Simulation summary

crystal	symmetry	theory	result
tetragonal Ca2NiPd3As4 (calcium nickel palladium arsenide)	P-4m2	r²SCAN	atomic volume 18.5 Å3/atom
monoclinic La4CICl4	C2/m	r2SCAN+rVV10	formation enthalpy -1.92 eV atom⁻¹
Zr5Si2Bi2	Cmce	r²SCAN	electron occupation of the 6p subshell per bismuth atom 3.6; mean energy of the filled bismuth 6p states measured from the Fermi level -3.16 eV
double perovskite Ca2LaRuO6	-	r²SCAN	net magnetic moment μ 0.00 μB per atom